Simulation summary

PBEsol run on a 5-atom Ni cluster on bare tetragonal W2N(001), of the β-Mo2N type, lowest heaped or upright form (remark: the surface is metastable, as it has a lower form) finished: d_min(Ni-Ni) in the cluster = 2.23 angstrom, d_min(N_surf) = 1.84 angstrom, Bader charge transfer from the cluster to the support (positive when the cluster loses electrons) = -0.66 e, net spin magnetisation of the cluster by Hirshfeld partitioning = 1.1 Bohr magnetons, E_adh (vs. isolated cluster at its as-adsorbed geometry, positive if bound) = 12.66 eV
r²SCAN+rVV10 run on nickel cluster (n = 2) on a monolayer WSe2 support, energetically best arrangement flat on the substrate (remark: an atom lies within the surface; the flat form isn't level) finished: d_min(Ni-Ni) in the cluster = 2.41 angstrom, d_min(Se_surf) = 2.21 angstrom, Bader charge transfer from the cluster to the support (positive when the cluster loses electrons) = 0.02 e, net spin magnetisation of the cluster by Hirshfeld partitioning = 0.0 Bohr magnetons, E_adh (vs. isolated cluster at its as-adsorbed geometry, positive if bound) = 3.41 eV
r²SCAN+rVV10 run on nickel cluster (n = 3) on a monolayer MoS2 support, energetically best arrangement flat on the substrate finished: d_min(Ni-Ni) in the cluster = 3.01 angstrom, d_min(S_surf) = 2.08 angstrom, Bader charge transfer from the cluster to the support (positive when the cluster loses electrons) = 1.08 e, net spin magnetisation of the cluster by Hirshfeld partitioning = 0.0 Bohr magnetons, E_adh (vs. isolated cluster at its as-adsorbed geometry, positive if bound) = 7.46 eV
r²SCAN+rVV10 run on clean m-HfO2(-111) surface with an adsorbed Ni_3 cluster, most stable three-dimensional or standing geometry (remark: the heaped form may be barely stable, or a saddle) finished: d_min(Ni-Ni) in the cluster = 2.20 angstrom, d_min(O_surf) = 1.94 angstrom, Bader charge transfer from the cluster to the support (positive when the cluster loses electrons) = 0.20 e, net spin magnetisation of the cluster by Hirshfeld partitioning = 2.1 Bohr magnetons, E_adh (vs. isolated cluster at its as-adsorbed geometry, positive if bound) = 4.29 eV
r²SCAN+rVV10 run on nickel cluster (n = 2) on a monolayer WS2 support, most stable three-dimensional or standing geometry finished: d_min(Ni-Ni) in the cluster = 2.18 angstrom, d_min(S_surf) = 2.17 angstrom, Bader charge transfer from the cluster to the support (positive when the cluster loses electrons) = 0.28 e, net spin magnetisation of the cluster by Hirshfeld partitioning = 2.0 Bohr magnetons, E_adh (vs. isolated cluster at its as-adsorbed geometry, positive if bound) = 2.61 eV
PBEsol run on a 6-atom Ni cluster on Rh(111), lowest flat-lying form finished: d_min(Ni-Ni) in the cluster = 2.42 angstrom, d_min(Rh_surf) = 2.39 angstrom, Bader charge transfer from the cluster to the support (positive when the cluster loses electrons) = 0.49 e, net spin magnetisation of the cluster by Hirshfeld partitioning = 3.6 Bohr magnetons, E_adh (vs. isolated cluster at its as-adsorbed geometry, positive if bound) = 13.77 eV
PBEsol run on Ni6 cluster on Ti(0001), most stable three-dimensional or standing geometry (remark: the program warned about an electronic state; the slab's magnetism may be an artefact) finished: d_min(Ni-Ni) in the cluster = 2.43 angstrom, d_min(Ti_surf) = 2.21 angstrom, net spin magnetisation of the cluster by Hirshfeld partitioning = 0.0 Bohr magnetons, E_adh (vs. isolated cluster at its as-adsorbed geometry, positive if bound) = 18.60 eV